- amorphous HfO2 with 6.7 OH per nm², intact adsorbed NH, coverage 0.84 per nm²: r2SCAN on r2SCAN+rVV10 geometries (remark: one small patch, and a learned potential made the glass; a bond of the surface opens) shift of the vacuum level by the adsorbate (relative to the adsorbate-free surface) -0.07 eV